CaMnSn [P4/nmm] | PET-OMat-S (machine-learned potential) (remark: not the ground state) | formation energy from the elements -0.28 eV/atom
Ti3TlC [Pm-3m] | PBE | formation energy from the elements -0.47 eV/atom